Compound  Case  Functional  Remark  Smallest bond length d(Ta–Ta) [Å]  Maximum Ta–Ta bond length [Å]  Ta–C bond length to the adsorbate [Å]
pristine tantalum (110) substrate  surface Ta atom (bonded to 10 Ta, and to C of the adsorbate; level with the adsorbate-free surface's top heavy atom) beside reacted Pt(MeCp)Me3 (split into C8H13Pt (on Ta) and CH3 (on Ta)), surface concentration Γ = 0.81 nm⁻²  r2SCAN+rVV10  other products may be lower  2.77  3.33  2.34